## Rb5S2Cl in P21/c, No. 14
r²SCAN+rVV10 results
density: 3.09 g/cm³
ΔE vs. competing phases: 32 meV atom⁻¹
cohesive energy (E_coh): 2.91 eV/atom

## NdHO in Pnma
r²SCAN results
density: 7.27 g/cm³
ΔE vs. competing phases: 12 meV atom⁻¹

## Na2Ru3Rh3B4 in P6/mmm
r²SCAN results
density: 7.52 g/cm³
ΔE vs. competing phases: 121 meV atom⁻¹
cohesive energy (E_coh): 5.36 eV/atom
D(E_F): 0.36 per eV per atom

## Zr4Al11 in I4/mmm, No. 139
r²SCAN results
density: 4.07 g/cm³
ΔE vs. competing phases: 76 meV atom⁻¹
cohesive energy (E_coh): 4.62 eV/atom
D(E_F): 0.26 per eV per atom